Computed values

[PET-OMat-S (machine-learned potential)] Fe₃Co intermetallic in Pmm2: average volume per atom = 10.5 Å³/atom
[PET-MAD-S 1.6 (machine-learned potential)] ordered Sn₁.₅Ge₀.₅SiN₄ in Pm: average volume per atom = 13.4 Å³/atom
[DFT-PBEsol] BN₂Sc in P3m1, on the lattice of AlBN2 (remark: without LO-TO splitting): highest optical phonon frequency at Γ = 1246 cm⁻¹
[MACE-MPA-0 (machine-learned potential)] ordered Si₀.₅Ge₀.₂₅Sn₀.₂₅ in Cm: average volume per atom = 24.2 Å³/atom
[DFT-PBE] WCu intermetallic in Pm3̄m: N(E) within ~0.2 eV of EF = 1.064 states/eV per atom, mean carrier speed at the Fermi energy = 4.014 10⁵ m/s
[DFT-PBEsol] ordered In₀.₄Ga₀.₆P₀.₄As₀.₆ in Imm2, -4.5% uniaxial strain along [001], other dimensions held: CBM effective mass = 0.06 mₑ
[SCAN] full-Heusler AlRu₂Ta: average volume per atom = 14.4 Å³/atom
[rigid-ion Morse (force field)] ordered Mg₀.₂₅Zn₀.₇₅O in Cc: average volume per atom = 11.7 Å³/atom
[PET-MAD-S 1.6 (machine-learned potential)] zirconium niobium titanium silicide Zr₃NbTi₄Si₈ in Pmm2, +2.4% biaxial strain in the (010) plane, other dimensions held: total energy per atom referenced to zero strain = 14.46 meV/atom, average in-plane stress (tensile positive) = 5.298 GPa
[MACE-MPA-0 (machine-learned potential)] CNNbTa in Cm: formation enthalpy = -0.79 eV per atom
[PBE+D3] ZnGeN₂ (zinc germanium nitride) in R3̄m: CBM effective mass = 0.41 mₑ
[PET-OMat-S (machine-learned potential)] barium gold iron arsenide BaAuFeAs₂ in F222: formation enthalpy = -0.42 eV per atom
[DFT-r2SCAN] thorium silicide Th₃Si₂ in P4/mbm: a-axis lattice constant = 7.855 Å, lattice parameter c = 4.169 Å, theoretical density = 9.713 g/cm³, nearest-neighbor distance averaged over all atoms = 2.874 Å, d_min(Th–first shell) = 3.102 Å, longest Th–X distance (X = first-shell neighbor) = 3.557 Å [lab value: a = 7.84, c = 4.152 Å (x-ray diffraction), density = 9.8 g/cm³ (X-ray)]
[DFT-PBE] ordered PbZr₀.₅Ti₀.₅O₃ in Pmm2 (remark: doubtful): CBM effective mass = 1.14 mₑ
[rVV10] Ge2Ga2Te5 in P-3m1: average volume per atom = 28.5 Å³/atom
[MACE-MPA-0 (machine-learned potential)] ordered In₀.₅Ga₀.₅Se₀.₅Te₀.₅ in Cm, -0.5% biaxial strain in the (100) plane: total energy per atom referenced to zero strain = 0.382 meV/atom, average in-plane stress (tensile positive) = -0.470 GPa